harmonic transition-state theory on rev-vdW-DF2 gives the dissociation of adsorbed MoOF₄ into adsorbed MoOF₃ and F on H-precovered Mo(110) (10.7 H atoms per nm²) (1.12 nm² surface supercell) (remark: this method missed its lab check on clean surfaces' barriers; the saddle is mainly another motion than the bond's breaking; may be too fast, as any rise to the separated fragments isn't counted) a log10 of the forward rate constant in s⁻¹ (200 °C) of 9.1, a log10 of the forward rate constant in s⁻¹ (300 °C) of 9.9, a log10 of the forward rate constant in s⁻¹ (400 °C) of 10.4 and a log10 of the reaction probability per collision from the gas (300 °C, if the layer doesn't block it) of 0.0.

harmonic transition-state theory on rev-vdW-DF2 gives the reaction Ru(cymene)(tmm)* → Ru(CH2C(CH)CH2)(cymene)* + H* on Ru(0001) precovered with 5.0 O per nm² (1.59 nm² cell, cymene: p-cymene, tmm: trimethylenemethane) (remark: this method missed its lab check on clean surfaces' barriers; the barrier may be too low, as DFT didn't follow the whole path; may be too fast, as any rise to the separated fragments isn't counted) a log10 of the forward rate constant in s⁻¹ (200 °C) of 8.9, a log10 of the forward rate constant in s⁻¹ (300 °C) of 9.7 and a log10 of the forward rate constant in s⁻¹ (400 °C) of 10.2.

harmonic transition-state theory on rev-vdW-DF2 gives the loss of one H atom from adsorbed CH₂C(O)CHC(CH)O to the Rh(100) surface, leaving CH₂C(O)CHC(C)O* and H* (remark: this method missed its lab check on barriers) a log10 of the forward rate constant in s⁻¹ (200 °C) of 8.2, a log10 of the forward rate constant in s⁻¹ (300 °C) of 9.2, a log10 of the forward rate constant in s⁻¹ (400 °C) of 9.9 and a log10 of the backward rate constant in s⁻¹ (300 °C, per site at unit coverages) of 6.7.

harmonic transition-state theory on rev-vdW-DF2 predicts that the reaction N2H4* → NH2NH* + H* on Ir(211) precovered with 1.6 (MeCp) per nm² (1.82 nm² cell) (remark: this method missed its lab check on clean surfaces' barriers) has a log10 of the forward rate constant in s⁻¹ (200 °C) of 8.9, a log10 of the forward rate constant in s⁻¹ (300 °C) of 9.6, a log10 of the forward rate constant in s⁻¹ (400 °C) of 10.1 and a log10 of the backward rate constant in s⁻¹ (300 °C, per site at unit coverages) of 2.4.